Crystal, Case, Theory, Remark, "Log10 of the Eyring rate per bond in s⁻¹ (80 °C, 1 mol/L of etchant)"
Si-O bond-breaking step in wet etching of low-k SiCOH (modeled by the Si(CH3)F2-OSiH3 cluster) by HF in water, "3 further explicit waters, etchant at 1 mol/L, associative path", r2SCAN-D4/SMD//B3LYP-D4, this method missed its lab check; the change with temperature is unreliable, 4.3